compound  case  theory  length of the new zirconium–hydrogen bond in the reaction product [Å]
α-cristobalite SiO2(101) slab with 4.9 single Si–OH groups per square nanometer of surface  reaction O-Zr(NEtMe)3* + H2 → O-ZrH(NEtMe)2* + HNEtMe (co-reactant's ligand exchange; following O-H* + Zr(NEtMe)4 → O-Zr(NEtMe)3* + HNEtMe; the grafted Zr is bonded to one O and one OH of the surface), lateral cell size 1.63 nm²  r2SCAN+rVV10  1.96